Computed values

InGaZnO4 in P2/m, interstitial N, Ga and Zn ordered in rows, charge +3, atom: In with 6 O at 2.09 to 2.37 Å and 1 N at 2.33 Å, 2.3 Å from the defect by r2SCAN ΔSCF (remark: such values missed their lab check, which had only other elements) → indium 3d core-electron binding energy minus its value at the same site in the defect-free lattice 0.98 eV, In 3d core-level binding energy shift relative to the average over In sites in the perfect crystal 0.95 eV, initial-state term of ΔEB(In 3d) (defective minus perfect crystal, same site) 1.02 eV, final-state contribution to the In 3d core-level shift relative to the same site in the perfect crystal -0.04 eV